Calculated properties

ordered In0.8Ga0.2As (space group I-4m2, tetragonal); LDA; formation enthalpy -0.22 eV per atom
In2NSb (space group Pmn21, orthorhombic); GGA-PBE; formation enthalpy 0.18 eV per atom
MoSTe, sheet; HSE; computed band gap 1.50 eV
HfTi2CN2 (space group P3m1, trigonal), +2.4% biaxial strain parallel to (0001); GGA-PBE; electronic density of states near the Fermi level (within about 0.2 eV) 0.349 states/eV per atom
Zr3Mo3GaSn (space group R3); GGA-PBEsol; volume per atom 17.9 Å³/atom
ordered Mg0.5Zn0.5O (space group P3m1, trigonal), -1% biaxial strain parallel to (0001); LDA; relative change in the (0001) interplanar spacing 1.141 %
Cr2SbTe (space group P-6m2, hexagonal), +2.4% biaxial strain parallel to (0001); HSE; computed band gap 0.00 eV
Ni2GeSi (space group Pmn21), +1% biaxial strain in the (001) plane; LDA; electronic density of states near the Fermi level (within about 0.2 eV) 0.277 states/eV per atom
TiZrSr2O6 (space group I4/m, tetragonal); GGA-PBE; formation enthalpy -3.21 eV per atom
ordered VS1.5Se0.5, sheet, +1% in-plane biaxial strain; HSEsol (remark: doubtful: this k-mesh is coarse for a metal); ionisation energy 6.46 eV
ordered ReSe0.5Te1.5 (space group P3m1, trigonal), at 6 GPa; HSE; computed band gap 0.00 eV
SnZrTe (space group P4/nmm, tetragonal), at the lattice parameters of ZrGeTe; MACE-MPA-0 (machine-learned potential) (remark: without LO-TO splitting); highest Γ-point phonon frequency 242 1/cm
silver aluminium selenide (AgAlSe2) (space group Pm, monoclinic); GGA-PBE (remark: doubtful: it includes the strain energy of another functional's geometry); formation enthalpy -0.22 eV per atom
SnCaS2 (space group R-3m, rhombohedral); GGA-PBEsol; volume per atom 23.5 Å³/atom
AgRb5Te3 (space group P-62m, hexagonal), at 2 GPa; HSE06@PBE; computed E_g (direct) 1.815 eV
FeSi-type RuGe, +2% biaxial strain parallel to (111); GGA-PBE; E(ε) − E(0) 11.74 meV/atom; mean in-plane normal stress in the tension-positive convention 6.622 GPa
2H-Si0.5Ge0.5, uniaxial strain ε = -3.6% along [0001]; GGA-PBEsol; volume per atom 20.7 Å³/atom
Ta2ScLuO8 (space group Cm, monoclinic), uniaxial strain ε = -1% along [100]; r²SCAN; volume per atom 14.3 Å³/atom
ZrAl (space group P4/mmm), +1.6% uniaxial strain along [001], other dimensions held; vdW-DF-C09; computed band gap 0.00 eV; vs measured: unstrained ZrAl (Cmcm): band gap 0 eV (metallic, no gap)
ordered MoTe1.5S0.5, sheet, +4.8% in-plane biaxial strain; optB88-vdW (remark: doubtful); E_vac − E_CBM 4.43 eV
Ga2In6Se5S3 (space group Pm, monoclinic), -1.6% biaxial strain parallel to (001); PBE+D3(BJ); hole conductivity effective mass (directional harmonic mean) 0.247 m_0; E(ε) − E(0) 4.016 meV/atom; mean in-plane normal stress in the tension-positive convention -1.482 GPa
mullite-type Al4Bi2O9, (001) biaxial strain, ε_∥ = -2.25%, ε_⊥ = 0; GGA-PBEsol; electron effective mass m* 0.55 m_0
ordered Zr0.6Ti0.4O2 (space group I4/mmm, tetragonal); GGA-PBE (remark: doubtful); electron effective mass m* 2.22 m_0
InSc2AlO6 (space group R3); GGA-PBE (remark: doubtful: it includes the strain energy of another functional's geometry); formation enthalpy -2.84 eV per atom